Calculated properties

At the r2SCAN level, a Zn atom (with a share of the trapped electrons; neighbours O at 1.92, 2.06 and 2.15 Å; nearest metal Zn at 2.45 Å; 2.76 Å from the defect) at interstitial H (charge -1; as a hydroxyl; nearest metals Zn at 2.5 Å, Zn at 2.6 Å, Zn at 2.7 Å, Zn at 2.8 Å and Zn at 2.9 Å) in a-GaZnO (Ga:Zn = 1:5) (remark: a learned potential made the glass; metals trap two of the electrons, and in HSE06 such forms are almost never as stable as charge +1; includes a lasting rearrangement of the glass) shows a number of s electrons gained within the atom's sphere on introducing the defect of 0.06.
According to r2SCAN, a Ga atom (with a share of the trapped electrons; neighbours O at 1.90, 1.90 and 1.94 Å; nearest metal Ga at 2.65 Å; 1.55 Å from the defect) at an O vacancy (charge 0; the missing O was bonded to 3 Ga; nearest metals Ga at 1.5 Å, Ga at 1.6 Å, Ga at 2.1 Å, Ga at 3.3 Å and Ga at 3.4 Å) in amorphous In-Ga oxide (In:Ga = 1:5) (remark: a learned potential made the glass) has a number of s electrons gained within the atom's sphere on introducing the defect of 0.10.
At the r2SCAN level, an In atom (with a share of the trapped electrons; neighbours O at 2.21, 2.25, 2.31, 2.35 and 2.40 Å; nearest metal In at 2.84 Å; 5.91 Å from the defect) at interstitial H (charge -1; as a hydroxyl; nearest metals In at 2.5 Å, In at 2.6 Å, In at 2.7 Å, Ga at 2.8 Å and Ga at 3.1 Å) in a-InGaO (In:Ga = 2:1) (remark: a learned potential made the glass; metals trap two of the electrons, and in HSE06 such forms are almost never as stable as charge +1; includes a lasting rearrangement of the glass) shows a number of s electrons gained within the atom's sphere on introducing the defect of 0.11.
At the r2SCAN level, a Ga atom (with a share of the trapped electrons; neighbours O at 1.87, 1.90 and 1.91 Å; nearest metal Ga at 2.41 Å; 2.29 Å from the defect) at interstitial H (charge -1; as a hydroxyl; nearest metals Ga at 2.3 Å, Zn at 2.5 Å, Ga at 2.7 Å, Zn at 2.8 Å and Ga at 2.9 Å) in a-GaZnO (Ga:Zn = 2:1) (remark: a learned potential made the glass; metals trap two of the electrons) shows a number of s electrons gained within the atom's sphere on introducing the defect of 0.12.
According to r2SCAN, a Ga atom (with a share of the trapped electrons; neighbours O at 1.88, 1.88 and 1.90 Å; nearest metal In at 2.68 Å; 1.61 Å from the defect) at an O vacancy holding one H (charge -1; as H on metal; the missing O was bonded to 1 In and 2 Ga; nearest metals Ga at 1.6 Å, In at 1.7 Å, Ga at 2.1 Å, In at 3.5 Å and In at 3.6 Å) in amorphous In-Ga-Zn-O (In:Ga:Zn = 4:1:1) (remark: a learned potential made the glass; it may ionize in a larger cell; metals trap two of the electrons, and in HSE06 such forms are almost never as stable as charge +1) has a number of s electrons gained within the atom's sphere on introducing the defect of 0.08.
According to r2SCAN, an In atom (with a share of the trapped electrons; neighbours O at 2.14, 2.24, 2.25 and 2.50 Å; nearest metal Zn at 2.92 Å; 3.23 Å from the defect) at interstitial H (charge -1; as a hydroxyl; nearest metals Zn at 2.4 Å, Zn at 2.5 Å, Zn at 2.5 Å, Ga at 2.5 Å and Zn at 2.9 Å) in amorphous In-Ga-Zn-O (In:Ga:Zn = 1:1:2) (remark: a learned potential made the glass; it may ionize in a larger cell; metals trap two of the electrons, and in HSE06 such forms are almost never as stable as charge +1) has a number of s electrons gained within the atom's sphere on introducing the defect of 0.21.
At the r2SCAN level, a Ga atom (with a share of the trapped electrons; neighbours O at 1.89, 1.90 and 1.97 Å; nearest metal Zn at 2.47 Å; 3.17 Å from the defect) at interstitial H (charge -1; as a hydroxyl; nearest metals Zn at 2.5 Å, Ga at 2.5 Å, Zn at 2.6 Å, Zn at 2.7 Å and Zn at 3.0 Å) in a-GaZnO (Ga:Zn = 1:2) (remark: a learned potential made the glass; metals trap two of the electrons, and in HSE06 such forms are almost never as stable as charge +1; includes a lasting rearrangement of the glass) shows a number of s electrons gained within the atom's sphere on introducing the defect of 0.10.
At the r2SCAN level, an In atom (with a share of the trapped electrons; neighbours O at 2.28, 2.29, 2.34 and 2.42 Å; H at 2.30 Å; nearest metal Zn at 2.81 Å; 1.68 Å from the defect) at an O vacancy with one H 2.1 Å away (charge -1; as H on metal; the missing O was bonded to 3 In and 1 Zn; the metals nearest to the vacant site are Zn at 1.7 Å, In at 1.7 Å, In at 2.1 Å, In at 2.6 Å and Zn at 3.6 Å) in amorphous In-Ga-Zn-O (In:Ga:Zn = 2:1:2) (remark: a learned potential made the glass; it may ionize in a larger cell; metals trap two of the electrons, and in HSE06 such forms are almost never as stable as charge +1) shows a number of s electrons gained within the atom's sphere on introducing the defect of 0.14.
According to r2SCAN, a Zn atom (with a share of the trapped electrons; neighbours O at 2.01, 2.01 and 2.04 Å; nearest metal Zn at 2.60 Å; 1.99 Å from the defect) at an O vacancy (charge 0; the missing O was bonded to 1 In and 3 Zn; nearest metals Zn at 1.7 Å, Zn at 1.9 Å, Zn at 2.0 Å, In at 2.6 Å and Zn at 3.1 Å) in a-InZnO (In:Zn = 1:5) (remark: a learned potential made the glass; it may ionize in a larger cell) has a number of s electrons gained within the atom's sphere on introducing the defect of 0.07.
According to r2SCAN, an In atom (with a share of the trapped electrons; neighbours O at 2.08, 2.18 and 2.22 Å; nearest metal Zn at 2.97 Å; 5.04 Å from the defect) at an O vacancy holding one H (charge -1; as H on metal; the missing O was bonded to 1 In and 2 Zn; nearest metals Zn at 1.7 Å, Zn at 1.9 Å, In at 2.1 Å, Zn at 3.3 Å and Zn at 3.5 Å) in a-InZnO (In:Zn = 1:1) (remark: a learned potential made the glass; it may ionize in a larger cell; metals trap two of the electrons, and in HSE06 such forms are almost never as stable as charge +1) has a number of s electrons gained within the atom's sphere on introducing the defect of 0.19.
According to r2SCAN, a Ga atom (with a share of the trapped electrons; neighbours O at 1.84, 1.87 and 1.90 Å; nearest metal In at 2.63 Å; 1.93 Å from the defect) at an O vacancy (charge 0; the missing O was bonded to 1 In, 1 Ga and 2 Zn; nearest metals In at 1.6 Å, Ga at 1.9 Å, Zn at 2.1 Å, Zn at 2.1 Å and Zn at 3.5 Å) in amorphous In-Ga-Zn-O (In:Ga:Zn = 1:3:6) (remark: a learned potential made the glass) has a number of s electrons gained within the atom's sphere on introducing the defect of 0.07.
At the r2SCAN level, a Ga atom (with a share of the trapped electrons; neighbours O at 1.89, 1.89 and 2.01 Å; nearest metal Ga at 2.53 Å; 1.37 Å from the defect) at an O vacancy (charge 0; the missing O was bonded to 3 Ga; nearest metals Ga at 1.4 Å, Ga at 1.5 Å, Ga at 2.3 Å, Ga at 3.3 Å and Ga at 3.3 Å) in amorphous form of Ga2O3 (remark: a learned potential made the glass) shows a number of s electrons gained within the atom's sphere on introducing the defect of 0.13.
According to r2SCAN, a Ga atom (with a share of the trapped electrons; neighbours O at 1.96, 1.96 and 1.96 Å; nearest metal In at 2.67 Å; 1.53 Å from the defect) at an O vacancy with one H 2.0 Å away (charge -1; as H on metal; the missing O was bonded to 1 In and 2 Ga; the metals nearest to the vacant site are Ga at 1.5 Å, In at 1.6 Å, Ga at 2.3 Å, Ga at 3.3 Å and Zn at 3.6 Å) in amorphous In-Ga-Zn-O (In:Ga:Zn = 1:4:1) (remark: a learned potential made the glass; metals trap two of the electrons, and in HSE06 such forms are almost never as stable as charge +1) has a number of s electrons gained within the atom's sphere on introducing the defect of 0.12.
According to r2SCAN, a Zn atom (with a share of the trapped electrons; neighbours O at 1.97, 2.00 and 2.04 Å; nearest metal In at 2.56 Å; 4.96 Å from the defect) at interstitial H (charge -1; as a hydroxyl; nearest metals Zn at 2.6 Å, In at 2.9 Å, In at 2.9 Å, Ga at 3.0 Å and In at 3.1 Å) in amorphous In-Ga-Zn-O (In:Ga:Zn = 3:1:1) (remark: a learned potential made the glass; it may ionize in a larger cell; metals trap two of the electrons, and in HSE06 such forms are almost never as stable as charge +1) has a number of s electrons gained within the atom's sphere on introducing the defect of 0.06.
At the r2SCAN level, a Ga atom (with a share of the trapped electrons; neighbours O at 1.85 and 1.87 Å; H at 1.68 Å; nearest metal In at 2.62 Å; 1.59 Å from the defect) at an O vacancy with one H 2.7 Å away (charge -1; as H on metal; the missing O was bonded to 1 In, 1 Ga and 1 Zn; the metals nearest to the vacant site are In at 1.3 Å, Ga at 1.6 Å, Zn at 2.7 Å, In at 3.1 Å and Ga at 3.4 Å) in a-InGaZnO4 (cooling rate 270 K/ps) (remark: a learned potential made the glass; metals trap two of the electrons, and in HSE06 such forms are almost never as stable as charge +1) shows a number of s electrons gained within the atom's sphere on introducing the defect of 0.17.
According to r2SCAN, a Ga atom (with a share of the trapped electrons; neighbours O at 1.83, 1.94 and 1.98 Å; nearest metal In at 2.70 Å; 3.02 Å from the defect) at an O vacancy holding one H (charge -1; as H on metal; the missing O was bonded to 2 In, 1 Ga and 1 Zn; nearest metals In at 2.0 Å, In at 2.2 Å, Zn at 2.5 Å, Ga at 3.0 Å and Zn at 3.1 Å) in amorphous In-Ga-Zn-O (In:Ga:Zn = 2:1:3) (remark: a learned potential made the glass; metals trap two of the electrons, and in HSE06 such forms are almost never as stable as charge +1) has a number of s electrons gained within the atom's sphere on introducing the defect of 0.11.